First-principles data

[r²SCAN+rVV10] wurtzite AlN doped with Zr (12.5% of cation sites), charge-compensated by cation vacancies (4.17% of cation sites), σ = 0, single SQS configuration, Al40Zr6N48: calculated density = 3.649 g/cm^3, effective polar-mode frequency perpendicular to the c-axis = 634 cm^-1, effective polar phonon frequency (∥ c) = 477 cm^-1
[r²SCAN+rVV10] oxygen-deficient ferroelectric o-phase HfO2 (Pca2_1), uncompensated, O-site vacancy fraction 1.56%, epitaxial (001) film, in-plane biaxial strain of -2%, Hf32O63 supercell: calculated density = 10.846 g/cm^3, effective frequency of the polar phonons = 332 cm^-1
[PBEsol] cubic IrAl in Pm-3m, No. 221, nitrogen atoms inserted at random interstitial positions, 2.8 per 100 lattice sites, initial site selected by a machine-learning potential (remark: the interstitials may not be on their most stable site; many interstitials left their starting site): theoretical density = 13.4 g/cm^3, ΔV/V_0 vs. the defect-free crystal with equal site count (uncertainty ≥ 0.5 percentage points) = 2.2 %
[PBEsol] hexagonal Ti in P63/mmc, No. 194, Si randomly substituted for Ti, 6.2 defects per 100 lattice sites: theoretical density = 4.74 g/cm^3, ΔV/V_0 vs. the defect-free crystal with equal site count (uncertainty ≥ 0.5 percentage points) = -2.3 %
[r²SCAN+rVV10] Al0.75Sc0.25N (wurtzite), Ga content 8.33% of cation sites, (0001) film, ε_xx = ε_yy = +1%, single SQS cell (Al32Sc12Ga4N48): calculated density = 3.567 g/cm^3, effective polar-mode frequency perpendicular to the c-axis = 605 cm^-1, effective polar phonon frequency (∥ c) = 496 cm^-1
[r²SCAN+rVV10] wz-AlN:Ca,Ti with 4.17% Ca and 4.17% Ti as percentages of all cation sites, σ = 0, single SQS configuration, Al44Ca2Ti2N48: calculated density = 3.297 g/cm^3, effective polar-mode frequency perpendicular to the c-axis = 653 cm^-1, effective polar phonon frequency (∥ c) = 589 cm^-1
[r²SCAN+rVV10] tetragonal ZrO2 in P42/nmc with Si at 3.12% of the cation sites and uncompensated O vacancies at 1.56% of the O sites, σ = 0, single SQS configuration, Zr31SiO63: calculated density = 6.018 g/cm^3, effective frequency of the polar phonons = 232 cm^-1
[r²SCAN+rVV10] wurtzite-structure ZnO, (0001) epitaxial film, in-plane biaxial strain +1%: calculated density = 5.720 g/cm^3, effective polar-mode frequency perpendicular to the c-axis = 399 cm^-1, effective polar phonon frequency (∥ c) = 370 cm^-1
[r²SCAN+rVV10] GaN (wurtzite), La content 33.3% of cation sites, (0001) film, ε_xx = ε_yy = +1%, single SQS cell (Ga32La16N48): calculated density = 6.237 g/cm^3, effective polar-mode frequency perpendicular to the c-axis = 366 cm^-1, effective polar phonon frequency (∥ c) = 328 cm^-1
[r²SCAN+rVV10] N-doped monoclinic ZrO2 (P21/c) with N on 3.12% of anion sites and charge-compensating vacancies on 1.56% of O sites, relaxed lattice, Zr32O61N2 simulation cell: calculated density = 5.788 g/cm^3, effective frequency of the polar phonons = 351 cm^-1
[r²SCAN+rVV10] polar orthorhombic (Pca21) Hf0.5Zr0.5O2 with La on 6.25% of the cation sites, Ga on 6.25% of the cation sites and compensating vacancies on 3.12% of the O sites, stress-free, one quasi-random Hf14Zr14La2Ga2O62 cell: calculated density = 7.940 g/cm^3, effective frequency of the polar phonons = 297 cm^-1
[r²SCAN+rVV10] m-HfO2 (P21/c) with Ce on 6.25% of cation sites, arranged so the dopants fill neighbouring cation planes in turn, the planes normal to the polar phase's b axis, relaxed lattice, Hf30Ce2O64 simulation cell: calculated density = 9.955 g/cm^3, effective frequency of the polar phonons = 338 cm^-1
[PBEsol] FeSi2 with an amorphous structure, melt-quenched, begun with parallel moments (remark: a learned potential made the glass): mass per unit volume = 4.94 g/cm^3, volume change from the P4/mmm crystal with as many atoms (uncertain by 0.5 points or more) = 2.8 %
[r²SCAN+rVV10] tetragonal (P42/nmc) ZrO2 with N on 3.12% of the anion sites and compensating vacancies on 1.56% of the O sites, clamped to the polar phase's (111) plane at +2% biaxial strain, in its own lowest orientation, Zr32O61N2 cell (remark: the tetragonal cell is distorted, and is tetragonal only on average): calculated density = 5.931 g/cm^3, effective frequency of the polar phonons = 169 cm^-1
[r²SCAN+rVV10] Ti-doped m-Hf0.5Zr0.5O2 (P21/c), 37.5 cat% Ti, σ = 0, single SQS configuration, Ti12Hf10Zr10O64: calculated density = 6.811 g/cm^3, effective frequency of the polar phonons = 327 cm^-1
[r²SCAN+rVV10] tetragonal (P42/nmc) HfO2 with Lu on 3.12% of the cation sites and Ta on 3.12% of the cation sites, stress-free, one quasi-random Hf30LuTaO64 cell: calculated density = 10.571 g/cm^3